Simulation summary

reaction TaHF4(g) + e⁻ → TaHF3⁻(g) + F(g) | B2GP-PLYP-D3(BJ)//ωB97X-D3(BJ) (remark: not checked against measurements) | thermochemical threshold energy at 0 K: 4.86 eV
gas-phase ion-pair formation e⁻ + C6F12O → i-C3F7⁻ + CF3CF2CO⁺ + e⁻, parent molecule: perfluoro(2-methyl-3-pentanone) | r²SCAN-D4//ωB97X-D3(BJ) (remark: not checked against measurements) | thermochemical threshold energy at 0 K: 9.29 eV
gas-phase dissociative electron attachment e⁻ + Co(EtCp)H → CoH + EtCp⁻ | ωB97M-V//ωB97X-D3(BJ) (remark: not checked against measurements) | thermochemical threshold energy at 0 K: 1.47 eV
Ir(SiH3)(CO)⁻ formation through loss of neutral CO in DEA to gaseous Ir(SiH3)(CO)2 | r²SCAN-D4//ωB97X-D3(BJ) (remark: not checked against measurements; includes a large, rough spin-orbit shift) | thermochemical threshold energy at 0 K: 0.28 eV
gas-phase dissociative electron attachment e⁻ + TiCl3(OPh) → TiCl3⁻ + OPh | PBE0-D3(BJ)//ωB97X-D3(BJ) (remark: not checked against measurements) | thermochemical threshold energy at 0 K: 1.13 eV
gas-phase EI fragmentation pathway Si5H12 + e⁻ → [Si(SiH3)3]⁺ + SiH3 + 2e⁻ | r²SCAN-D4//ωB97X-D3(BJ) (remark: not checked against measurements) | thermochemical threshold energy at 0 K: 10.30 eV
gas-phase negative ion formation via e⁻ + LaCl3(NH3) → LaCl2(NH3) + Cl⁻ | ωB97M-V//ωB97X-D3(BJ) (remark: not checked against measurements) | thermochemical threshold energy at 0 K: 2.08 eV
Lu⁺ + F + 2e⁻ channel of gas-phase LuF electron ionization | r²SCAN-D4//ωB97X-D3(BJ) (remark: not checked against measurements) | thermochemical threshold energy at 0 K: 13.10 eV
gas-phase dissociative electron attachment e⁻ + GeH2Me → GeH2⁻ + CH3 | r²SCAN-D4//ωB97X-D3(BJ) (remark: not checked against measurements) | thermochemical threshold energy at 0 K: 0.89 eV
gas-phase dissociative ionization e⁻ + Cu(dmap) → Cu⁺ + dmap + 2 e⁻, dmap: 1-dimethylamino-2-propoxo | PBE0-D3(BJ)//ωB97X-D3(BJ) (remark: not checked against measurements) | thermochemical threshold energy at 0 K: 10.77 eV
EI fragmentation Mg(SiH3)2 + e⁻ → [SiH3]⁺ + Mg(SiH3) + 2e⁻ (gas phase) | B2GP-PLYP-D3(BJ)//ωB97X-D3(BJ) (remark: not checked against measurements) | thermochemical threshold energy at 0 K: 10.45 eV
gas-phase EI fragmentation pathway LaCl2(NCO) + e⁻ → [LaCl2]⁺ + NCO + 2e⁻ | ωB97M-V//ωB97X-D3(BJ) (remark: not checked against measurements) | thermochemical threshold energy at 0 K: 11.16 eV